DFT results

Within vdW-DF3-opt1, ZrPtGe2 (zirconium platinum germanide) in #129 (in the ZrCoGe2 lattice) is found to have a density of states N(E) averaged over approximately EF ± 0.2 eV of 0.409 states/eV per atom. Within r²SCAN, Hg2GeSiAs4 in I-4 (-1% uniaxial strain along [001]) is found to have an energy difference ΔE with respect to the unstrained lattice of 0.388 meV per atom and a uniaxial tensile stress (negative in compression) of -0.497 GPa. Ru2O3 in R-3c was studied in r²SCAN, where its average volume per atom equals 10.5 Å3/atom. TiZr2S2Se4 in #12 (ε_biax = +2.25% in the (010) plane, all other strains zero) was studied in r2SCAN+D3(BJ), where its lowest zone-centre optic mode frequency (negative when imaginary) equals -45.10 cm^-1. Al2Ga2PAs3 in #25 was studied in HSE06, where its theoretical direct band gap equals 2.042 eV. Within r2SCAN+D3(BJ), Sn2Pt2S6TeSe in #8 is found to have a mixing enthalpy with respect to P3m1 SnPtS3Se and P3m1 SnPtS3Te of -1.031 meV per atom. Within r²SCAN, the La-Ti-Au-Zn compound LaTiAu2Zn in #119 is found to have a ΔHf of -0.54 eV/atom. GaBNP in #26 (-1.2% [100] uniaxial strain) was studied in PBEsol, where its theoretical direct band gap equals 0.463 eV.